1. amorphous Si39Ta38Al17Y6 oxynitride with 17% N: DFT-r2SCAN (remark: a learned potential made the glass) form. energy -2.642 eV atom⁻¹
2. amorphous 25.6Ga2O3–24.8In2O3–49.6ZnO (mol%): r2SCAN+rVV10 (remark: a learned potential made the glass; this method failed its lab check; its conductivities tend to be low) harmonic (Allen-Feldman) thermal conductivity at 100 K 0.453 W/mK, harmonic (Allen-Feldman) thermal conductivity at 150 K 0.586 W/mK, harmonic (Allen-Feldman) thermal conductivity at 200 K 0.675 W/mK, harmonic (Allen-Feldman) thermal conductivity at 250 K 0.736 W/mK, harmonic (Allen-Feldman) thermal conductivity at 400 K 0.829 W/mK, harmonic (Allen-Feldman) thermal conductivity at 500 K 0.856 W/mK